Crystal  Space group  System  measured  Theory  Result
NaCl-type ScP  -  -  -  DFT (PBE)  bulk modulus K 98 GPa
Co2Si-type Ni2Ge  -  biaxial ε∥ = -1%, (100) plane  -  DFT (PBE)  longest Ge bond length in the first coordination shell 2.887 angstrom; out-of-plane strain ε⊥ for the (100) orientation 1.502 %
berlinite AlPO4  P3221  -  AlPO4 (phase not stated): optical gap 8.1 eV  DFT (PBE)  theoretical energy gap 5.60 eV
NaLiI6O16  P-4  -  -  DFT (PBE)  lattice parameter a 8.091 angstrom; cell length c 6.029 angstrom; crystal density 4.406 g/cm3; ⟨dNN⟩ 1.893 angstrom
anatase TiO2  I41/amd  -  band gap 3.2 eV (anatase)  GW (G0W0@PBE)  theoretical energy gap 3.52 eV
ZrTa5C6  P-3m1  biaxial ε∥ = -2%, (0001) plane  -  PET-OMat-S (machine-learned potential)  strain energy Es 15.91 meV per atom; direction-averaged in-plane stress σip (positive for tension) -11.42 GPa
InVP2Cl2  Pm  +0.5% biaxial strain in the (100) plane  -  rev-vdW-DF2  total magnetic moment per atom 0.33 μ_B/atom
α-quartz GeO2  P3221  -  formation enthalpy -132.6 kcal/mol (hexagonal)  r2SCAN meta-GGA  ΔEf -1.75 eV atom⁻¹